Calculated properties

Compound	Symmetry	System	Method	Remark	Volume difference from the pure host crystal per cadmium atom [Å3]
GaAs	F-43m	ordered alloy with Cd substituting for 1 of 8 Ga atoms, neutral Ga7CdAs8 supercell, space group F-43m	r2SCAN	good to about 1 Å³	9.4